Calculated properties

HSE predicts that SiSe2 (P6322) has a calculated density of 3.050 g/cm^3, a mean distance to the closest neighbouring atom of 2.270 Å, a unit-cell parameter a of 6.297 Å, a c-axis length of 11.80 Å and an average of the 2 shortest interatomic distances from the Se site of 2.279 Å. In the lab, SiSe2 (Ibam) shows a density of 3.65 g/cm³. r2SCAN+rVV10 gives GeAs4STe6 (P-3m1) a calculated density of 6.042 g/cm^3, a mean distance to the closest neighbouring atom of 2.827 Å, a unit-cell parameter a of 4.016 Å, a c-axis length of 23.02 Å and an average of the 6 shortest interatomic distances from the As site of 2.845 Å. r2SCAN+rVV10 gives VAlCl4I2 (C2/m) a calculated density of 3.405 g/cm^3, a mean distance to the closest neighbouring atom of 2.425 Å, a unit-cell parameter a of 6.896 Å, a unit-cell parameter b of 10.90 Å, a c-axis length of 6.145 Å and an interaxial angle β in the conventional cell of 90.95 deg. GGA-PBEsol predicts that Pd2PtFe2Mn (C2/m) has a calculated density of 11.66 g/cm^3, a mean distance to the closest neighbouring atom of 2.609 Å, a unit-cell parameter a of 8.313 Å, a unit-cell parameter b of 3.858 Å, a c-axis length of 5.310 Å and an interaxial angle β in the conventional cell of 106.0 deg. GGA-PBEsol gives NiNaBaF6 (C2) a calculated density of 3.949 g/cm^3, a mean distance to the closest neighbouring atom of 1.986 Å, a unit-cell parameter a of 5.428 Å, a unit-cell parameter b of 9.688 Å, a c-axis length of 5.327 Å and an interaxial angle β in the conventional cell of 90.70 deg. HSE gives NiNb2O6 (nickel niobate) (P4_2/mnm) a calculated density of 5.597 g/cm^3, a mean distance to the closest neighbouring atom of 1.977 Å, a unit-cell parameter a of 4.724 Å and a c-axis length of 9.055 Å. r²SCAN gives Cu2O (cuprous oxide) (Fm-3m) a calculated density of 7.199 g/cm^3, a mean distance to the closest neighbouring atom of 2.205 Å, a unit-cell parameter a of 5.092 Å and an average of the 4 shortest interatomic distances from the Cu site of 2.205 Å. Experimentally, Cu2O (cuprite, Pn-3m) has a density of 6106 kg/m³. HSE predicts that Au2CaSiSe4 (I222) has a calculated density of 5.820 g/cm^3, a mean distance to the closest neighbouring atom of 2.412 Å, a unit-cell parameter a of 6.496 Å, a unit-cell parameter b of 7.150 Å, a c-axis length of 9.559 Å and an average of the 8 shortest interatomic distances from the Ca site of 3.309 Å. r²SCAN predicts that InTi2C (R-3m) has a calculated density of 6.133 g/cm^3, a mean distance to the closest neighbouring atom of 2.350 Å, a unit-cell parameter a of 3.136 Å, a c-axis length of 21.23 Å and an average of the 12 shortest interatomic distances from the In site of 3.081 Å. Measurements on InTi2C (P63/mmc) find a density of 6.2 g/cm³ (theoretical density from lattice parameters). GGA-PBEsol gives MgHg2ZnTe4 (I-4) a calculated density of 6.398 g/cm^3, a mean distance to the closest neighbouring atom of 2.701 Å, a unit-cell parameter a of 6.369 Å, a c-axis length of 12.81 Å and an average of the 4 shortest interatomic distances from the Mg site of 2.782 Å. GGA-PBEsol gives Ti2U (Fd-3m) a calculated density of 10.39 g/cm^3, a mean distance to the closest neighbouring atom of 2.814 Å, a unit-cell parameter a of 7.528 Å and a mean first-shell distance at the Ti site of 2.858 Å. HSE predicts that GaInK2Te4 (I-4) (I-4 chemical order, 33% hetero-pairs) has a calculated density of 4.064 g/cm^3, a mean distance to the closest neighbouring atom of 2.890 Å, a unit-cell parameter a of 7.916 Å and a c-axis length of 30.25 Å. r²SCAN gives Hg5MgSe6 (R32) a calculated density of 7.172 g/cm^3, a mean distance to the closest neighbouring atom of 2.620 Å, a unit-cell parameter a of 7.807 Å, a c-axis length of 19.75 Å and an average of the 5 shortest interatomic distances from the Hg site of 2.932 Å. r²SCAN predicts that AlGa3NSb3 (R3m) has a calculated density of 5.167 g/cm^3, a mean distance to the closest neighbouring atom of 2.403 Å, a unit-cell parameter a of 4.118 Å, a c-axis length of 40.40 Å and an average of the 4 shortest interatomic distances from the Sb site of 2.611 Å. r²SCAN gives SnPdTi6 (P-3) a calculated density of 6.294 g/cm^3, a mean distance to the closest neighbouring atom of 2.619 Å, a unit-cell parameter a of 7.242 Å and a c-axis length of 8.928 Å. r²SCAN predicts that Cd4SSe2Te (R3m) has a calculated density of 5.399 g/cm^3, a mean distance to the closest neighbouring atom of 2.640 Å, a unit-cell parameter a of 4.368 Å, a c-axis length of 42.85 Å and an average of the 4 shortest interatomic distances from the Cd site of 2.679 Å. r²SCAN gives Pb6Pd2Ni2Ca (Amm2) a calculated density of 10.72 g/cm^3, a mean distance to the closest neighbouring atom of 2.833 Å, a unit-cell parameter a of 4.374 Å, a unit-cell parameter b of 7.929 Å, a c-axis length of 14.41 Å and a mean first-shell distance at the Pb site of 3.154 Å. HSE gives AlRuSr2O6 (Fm-3m) (-1% isotropic strain within the (001) plane) (remark: not the ground state) a calculated density of 5.910 g/cm^3, a mean distance to the closest neighbouring atom of 2.058 Å, a shortest Al–neighbor distance in the first coordination shell of 1.882 Å, a maximum first-shell Al–neighbour separation r_max of 1.933 Å and a lattice strain Δd/d0 of the (001) planes of 0.819 %. GGA-PBEsol predicts that Fe2TiB4 (Immm) has a calculated density of 5.944 g/cm^3, a mean distance to the closest neighbouring atom of 1.933 Å, a unit-cell parameter a of 2.965 Å, a unit-cell parameter b of 3.050 Å and an average of the 7 shortest interatomic distances from the Fe site of 2.149 Å. r²SCAN predicts that Cr4CN (I-4m2) has a calculated density of 6.733 g/cm^3, a mean distance to the closest neighbouring atom of 1.905 Å, a unit-cell parameter a of 3.928 Å, a c-axis length of 7.479 Å and an average of the 3 shortest interatomic distances from the Cr site of 1.945 Å. r²SCAN gives Pt3AuSn8 (R-3) a calculated density of 10.02 g/cm^3, a mean distance to the closest neighbouring atom of 2.696 Å, a unit-cell parameter a of 9.337 Å, a c-axis length of 11.41 Å and an average of the 4 shortest interatomic distances from the Sn site of 2.784 Å. r²SCAN gives BiIn4Au2 (I4mm) a calculated density of 10.45 g/cm^3, a mean distance to the closest neighbouring atom of 3.042 Å, a unit-cell parameter a of 3.324 Å, a c-axis length of 30.53 Å and an average of the 13 shortest interatomic distances from the Bi site of 3.417 Å. r2SCAN+D3(BJ) predicts that Hf2TaTe6 (C2/m) has a calculated density of 8.009 g/cm^3, a mean distance to the closest neighbouring atom of 2.836 Å, a unit-cell parameter a of 17.84 Å, a unit-cell parameter b of 3.858 Å, a c-axis length of 8.291 Å and an interaxial angle β in the conventional cell of 108.7 deg. GGA-PBEsol gives ZnLiTlS2 (I-4m2) a calculated density of 5.707 g/cm^3, a mean distance to the closest neighbouring atom of 2.570 Å, a unit-cell parameter a of 3.906 Å, a c-axis length of 13.00 Å and an average of the 20 shortest interatomic distances from the Tl site of 3.639 Å. r²SCAN predicts that Ge2Si (I4/mcm) has a calculated density of 5.438 g/cm^3, a mean distance to the closest neighbouring atom of 2.624 Å, a unit-cell parameter a of 6.366 Å, a c-axis length of 5.225 Å and an average of the 15 shortest interatomic distances from the Ge site of 3.116 Å. r²SCAN gives Mg5OSe4 (Immm) a calculated density of 4.153 g/cm^3, a mean distance to the closest neighbouring atom of 2.530 Å, a unit-cell parameter a of 3.640 Å, a unit-cell parameter b of 5.307 Å, a c-axis length of 18.77 Å and an average of the 6 shortest interatomic distances from the O site of 2.437 Å. GGA-PBEsol gives MnMgF6 (P312) a calculated density of 3.629 g/cm^3, a mean distance to the closest neighbouring atom of 1.838 Å, a unit-cell parameter a of 4.769 Å, a c-axis length of 4.490 Å and an average of the 6 shortest interatomic distances from the Mg site of 2.006 Å. In the lab, MnMgF6 (LiSbF6 type, R-3) shows a density of 3.39 g/cm³ (X-ray density). r²SCAN gives B7AlAs2Sb6 (Pm) a calculated density of 5.573 g/cm^3, a mean distance to the closest neighbouring atom of 2.228 Å, a unit-cell parameter a of 7.492 Å, a unit-cell parameter b of 3.708 Å, a c-axis length of 10.54 Å and an interaxial angle β in the conventional cell of 90.13 deg. r²SCAN gives IrLu5LaSe2 (Amm2) a calculated density of 10.44 g/cm^3, a mean distance to the closest neighbouring atom of 2.875 Å, a unit-cell parameter a of 3.867 Å, a unit-cell parameter b of 14.60 Å, a c-axis length of 7.685 Å and an average of the 9 shortest interatomic distances from the Se site of 3.116 Å. r²SCAN gives Ga2MgSe2S2 (C2) a calculated density of 3.881 g/cm^3, a mean distance to the closest neighbouring atom of 2.354 Å, a unit-cell parameter a of 12.70 Å, a unit-cell parameter b of 5.303 Å, a c-axis length of 5.363 Å and an interaxial angle β in the conventional cell of 113.9 deg. r2SCAN+D3(BJ) gives P2S2Se (R-3m) a calculated density of 3.612 g/cm^3, a mean distance to the closest neighbouring atom of 2.439 Å, a unit-cell parameter a of 3.491 Å, a c-axis length of 26.79 Å and an average of the 3 shortest interatomic distances from the P site of 2.389 Å. r²SCAN gives Ga3NbHf4 (I4/mmm) a calculated density of 11.44 g/cm^3, a mean distance to the closest neighbouring atom of 2.835 Å, a unit-cell parameter a of 4.670 Å, a c-axis length of 13.53 Å and an average of the 14 shortest interatomic distances from the Hf site of 3.074 Å.